Calculated properties

According to r2SCAN meta-GGA, Ag at the Σ3 (111)[1-10] STGB of W (bcc) (substitutional at W site, 1.44 solute atoms/nm²) has a minimum Ag-W distance of 2.90 Å, a net atomic charge of the Ag solute from Bader analysis of -0.43 e and a segregation-induced normal expansion of the grain boundary, relative to the undecorated boundary of -0.01 Å.